Br6KPbSn (P-31c, No. 163) by r2SCAN+rVV10 → saturation magnetic polarisation Js 0.036 T
Na2O12Te4W (C2/c, No. 15) by DFT-r2SCAN → single-crystal elastic constant C46 -9.2 GPa
Ba2O7Sb2 (Imma, No. 74) by DFT-r2SCAN → single-crystal elastic constant C44 85.4 GPa, single-crystal elastic constant C55 61.5 GPa, single-crystal elastic constant C66 94.7 GPa
Dy2O2(CN2) (P-3m1) by DFT-r2SCAN → in-plane (ab) electron effective mass 0.61 m0, electron effective mass me* along the c direction 1.3 m0
Hf(CN2)2 (hafnium carbodiimide) (Pbcn, No. 60) by DFT-r2SCAN → linear pressure coefficient of Eg 202 meV/GPa, calculated slope of Eg versus the natural logarithm of volume -3.56 eV, calculated derivative of the smallest direct gap with respect to ln V -3.56 eV, bulk modulus (K) 17.7 GPa
Bi2Cd (C2/m, No. 12) by r2SCAN+rVV10 → density of electronic states at εF 0.49 per eV per atom
Br6Ca2Mn (P-31m, No. 162) by r2SCAN+U+rVV10 → hole effective mass mh* in the (001) plane 20 m0, c-axis hole effective mass 30 m0
Au3CsRb2 (P4/mmm, No. 123) by r2SCAN shifted to the HSE06 gap → n(E ⊥ c) at 589 nm 3.14, refractive index nc at 589 nm 3.27
Mg5Pd4Zn (P4/mmm) by DFT-r2SCAN → Bader volume averaged over Mg sites 5.7 Å3, Bader volume averaged over Pd sites 26.5 Å3, Bader volume averaged over Zn sites 25.7 Å3
Y4GeTe3 (Cmmm) by r2SCAN+rVV10 → reflectance dip wavelength 430 nm, R at the reflectance dip 26 %
Sr2IrGa7 (P-4m2) by DFT-r2SCAN → ωp 4.70 eV, Fermi-surface rms average of vF 6.58 ×10⁵ m/s, ρ·λ 15.7 ×10⁻¹⁶ Ω m², smallest intraband plasma frequency 3.44 eV, plasma frequency along the direction where it is highest 5.22 eV, best-axis ρλ 13.2 ×10⁻¹⁶ Ω m²
Mo2AsS2 (P21/m) by DFT-r2SCAN → reflectance at 450 nm 44 %, reflectance at 550 nm 42 %, reflectance at 633 nm 39 %, reflectance at 650 nm 39 %
GaSY2 (Cmcm, No. 63) by DFT-r2SCAN → ρλ product along the least favorable axis 35.1 ×10⁻¹⁶ Ω m²
GeNa2OSe2 (Cmc2_1, No. 36) by r2SCAN shifted to the HSE06 gap → long-wavelength limit of the optical refractive index n∞ 2.00, electronic dielectric constant 4.00, 589 nm refractive index 2.09, birefringence in the long-wavelength limit 0.291, birefringence Δn at 589 nm 0.351, constringence 14
Li3O19Ta7 (P6_3/m, No. 176) by DFT-r2SCAN (remark: elastically unstable) → mass density 7.86 g/cc
At2CsO6Rb (Pm, No. 6) by r2SCAN shifted to the HSE06 gap → direct optical absorption onset E_onset at 1 μm⁻¹ 2.87 eV, calculated absorption threshold measured from the band-gap energy 0.07 eV, direct optical absorption onset E_onset at 10 μm⁻¹ 3.54 eV, α at 589 nm (direct transitions only) 0.00 per μm, theoretical maximum power conversion efficiency of a 0.5 μm thick solar cell from direct absorption 6.1 %
LaZnZr2 (P4mm, No. 99) by DFT-r2SCAN → optical dielectric constant (real part, 633 nm) -9.8, ε″(633 nm) 22
Tl2Ca3F8 (C2/m) by r2SCAN+rVV10 → E_form -3.42 eV per atom
GdRuO4 (P-1) by DFT-r2SCAN → hull distance 0.0 meV per atom, atomization energy per atom 5.86 eV per atom, mass density 7.27 g/cc
half-Heusler LuNiSb, 121Sb Mössbauer effect by DFT-r2SCAN → δ(Sb) relative to InSb 2.46 mm/s, eQV_zz(Sb) 0.00 mm/s
Au2Pd3V2 (P-1, No. 2) by DFT-r2SCAN → vanadium electric field gradient (Vzz) 1.99 ×10²¹ V/m², V-site field-gradient asymmetry parameter 0.79, absolute value of the nuclear quadrupole coupling constant of vanadium 2.50 MHz, highest-frequency V NQR line 0.500 MHz
BiCl6Cu2Rb (R-3, No. 148) by r2SCAN shifted to the HSE06 gap + spin-orbit coupling → n(E ⊥ c) at 589 nm 2.17, refractive index nc at 589 nm 1.88
Rh4ScY3 (P4/mmm, No. 123) by DFT-r2SCAN → ωp 4.57 eV, Fermi-surface rms average of vF 6.16 ×10⁵ m/s, ρ·λ 15.7 ×10⁻¹⁶ Ω m², smallest intraband plasma frequency 4.37 eV, plasma frequency along the direction where it is highest 4.96 eV, best-axis ρλ 13.9 ×10⁻¹⁶ Ω m²
Fe4Rh5Au (P4/mmm) by DFT-r2SCAN → saturation magnetic polarisation Js 1.55 T, P(EF) -62 %
KO12P3U2 (R-3c, No. 167) by DFT-HSE06 → maximum absolute site-projected moment within U spheres 1.69 μ_B
InLa5Sn2 (I4/mcm, No. 140) by DFT-r2SCAN → magnetic moment per atom 0.23 μ_B/atom
H12SbTl7 (Pm, No. 6) by DFT-r2SCAN → Bader volume averaged over Tl sites 36.2 Å3, Bader volume averaged over Sb sites 33.3 Å3, Bader volume averaged over H sites 11.0 Å3
Pt4ScSi2Y (Amm2, No. 38) by DFT-r2SCAN → single-crystal elastic constant C11 381 GPa, single-crystal elastic constant C12 141 GPa, single-crystal elastic constant C13 80.2 GPa, single-crystal elastic constant C22 231 GPa, single-crystal elastic constant C23 147 GPa, single-crystal elastic constant C33 258 GPa
BaCuF5 (C2/m) by DFT-r2SCAN → bulk modulus 58 GPa
Ni2Sc6Si (Immm, No. 71) by DFT-r2SCAN → E_form -0.43 eV per atom
Ge2MnO6Zn (C2/c, No. 15) by r2SCAN+U shifted to the HSE06 gap → refractive index at 589 nm in a direction 18° from the a axis 1.83, index of refraction along b at a wavelength of 589 nm 1.84, principal index of refraction at λ = 589 nm with vibration direction 38° from c 1.86
AgCuTi4 (P4/mmm, No. 123) by DFT-r2SCAN → optical dielectric constant (real part, 633 nm) -1.6, ε″(633 nm) 30